First-principles data

- zinc-blende CdTe in F-43m, In on Cd's site next to P on Te's site, charge 0, atom: Cd with 1 P at 2.55 Å and 3 Te at 2.88 to 2.89 Å, 2.6 Å from the defect: DFT (r2SCAN) Bader charge of Cd (ground state) 0.61 e, change in the Bader charge of Cd (from the perfect crystal) 0.01 e